First-principles data

According to r2SCAN+rVV10, HgNpSnI₆ [P312, No. 149] has a formation energy per atom of -0.74 eV atom⁻¹. According to r2SCAN+rVV10, C₁₀H₁₂Cl₂O₄ [P2₁/c, No. 14] has a formation energy per atom of -0.36 eV atom⁻¹. According to r2SCAN meta-GGA, Y2Rh2Ga [Immm] has a formation energy per atom of -0.92 eV atom⁻¹. At the r2SCAN meta-GGA level, Tb3DyN4 [Pm-3m] shows a formation energy per atom of -1.95 eV atom⁻¹.